Simulation summary

Within HSE, monoclinic Zr₈AgAuIn₂ (C2/m) (+3% isotropic strain within the (001) plane) (remark: doubtful) is found to have an E_strain of 6.314 meV/atom.